Task: estimate the r2SCAN+D4 result for luzonite-type In0.25Ga0.75As (remark: without LO-TO splitting).
Answer: highest Γ-point phonon frequency 255 1/cm

Q: What does PET-MAD-S 1.6 (machine-learned potential) give for Ba2ZrTiO6 (P4mm) (-2% uniaxial strain along [100]) (remark: without LO-TO splitting)?
A: The highest Γ-point phonon frequency is 763 1/cm.